Calculated properties

[LAK with a full core hole on r2SCAN geometries] amorphous indium-zinc oxide (1:5 In:Zn), O atom (neighbours Zn at 1.96 Å (which has 4 O), Zn at 1.97 Å (4 O), Zn at 2.02 Å (5 O), In at 2.14 Å (6 O)), defect-free, melt-quenched sample 5, broadened by 1 eV, energy scale aligned to the experimental peak of ZnO (remark: such values missed their lab check; a learned potential made the glass): onset of the O K-edge absorption (where the cross-section reaches 0.25 Mb) = 532.12 eV, centroid of the O K-edge absorption (over 528 to 548 eV) = 538.61 eV, peak energy of the O K-edge absorption (1st of 3 peaks) = 534.7 eV, peak energy of the O K-edge absorption (2nd of 3 peaks) = 537.4 eV, peak energy of the O K-edge absorption (3rd of 3 peaks) = 546.5 eV